DFT results

formula & space group & system & theory & result \\
\hline
NiCo$_6$Ir & P$\bar{6}$m2, no. 187 & neutral oxygen interstitial (O$_{i}$), 24 atoms per supercell & r2SCAN & DOS near E$_F$ (about ±0.4 eV) 0.734 states/eV per atom; spin polarisation in the vicinity of the Fermi level -53.54 %; total spin moment per cell 37.2 Bohr magnetons; largest on-site spin moment 1.972 Bohr magnetons \\
IrMoSi & Pnma, no. 62 & neutral vacancy on the iridium sublattice (VIr), 24 atoms per supercell & HSE12s & DOS near E$_F$ (about ±0.4 eV) 0.496 states/eV per atom \\